First-principles data

compound; space group; system; functional; strain normal to the (110) plane [%]
NiAuMg₂; No. 123; (110) biaxial strain, ε = +1%; GGA-PBE; -1.573
KMgSb; No. 129; (110) biaxial strain, ε = -4.5%; DFT-LDA; 2.859
TiVO4; I-4m2; +1% biaxial strain in the (110) plane; GGA-PBEsol; -1.043
CdMgZn₂Se₄; No. 111; (110) biaxial strain, ε = +0.8%; GGA-PBE; -0.634
GaSc4Al2N7; I4mm; +1.5% biaxial strain in the (110) plane; GGA-PBE; -0.993
Ba3Mo2O7; I4/mmm; -2% biaxial strain in the (110) plane; GGA-PBEsol; 1.591
Li₂La₂Ti₃O₁₀; No. 139; (110) biaxial strain, ε = +0.75%; GGA-PBEsol; -0.472
Mg₂PdAg; No. 123; (110) biaxial strain, ε = +3.6%; GGA-PBE; -2.930
AgIn; No. 123; (110) biaxial strain, ε = +2%; r²SCAN; -2.208
Mo5RuAl2; P-4m2; -1.6% biaxial strain in the (110) plane; GGA-PBEsol; 1.322
SrCaCo₂O₄; No. 139; (110) biaxial strain, ε = +1.5%; GGA-PBE; -1.065
rutile (titanium(IV) oxide); -; (110) biaxial strain, ε = +1.5%; DFT-LDA; -0.551
Mo2N; I41/amd; +1% biaxial strain in the (110) plane; GGA-PBE; -0.794
SrCaTa₂O₆; No. 121; (110) biaxial strain, ε = +3%; GGA-PBEsol; -1.167
HgZn₂Sn₃P₆; No. 115; (110) biaxial strain, ε = -1%; GGA-PBE; 1.010
Ba2PbHf3O9; P4/mmm; -1.5% biaxial strain in the (110) plane; GGA-PBE; 1.044